Simulation summary

orthorhombic SiP (space group Cmc21) by r2SCAN (remark: signs depend on the cell's orientation) → second harmonic generation (SHG) coefficient d32 -3.45 pm/V, second harmonic generation (SHG) coefficient d31 -2.94 pm/V, second harmonic generation (SHG) coefficient d33 0.14 pm/V